Task: estimate the r2SCAN+rVV10 result for the band of the N-C stretch of CH3 bonded to N (mixed with the N-C stretch of CH2 bonded to C and N; the higher in wavenumber of 2 such; one mode per cell) at the reacting site before the step (O)2Hf(NEtMe)2* + H2O → (O)2Hf(NEtMe)(OH)* + HNEtMe (earlier: Hf(NEtMe)4 binds at O-H and loses NEtMe as HNEtMe, then the grafted group loses NEtMe as HNEtMe to another O-H) on amorphous SiO2 surface model (OH coverage = 4.1 nm⁻²) (1.5 nm² supercell) (remark: not checked against measurements; one small patch, and a learned potential made the glass).
Answer: out-of-plane IR intensity per cell 8.0 km/mol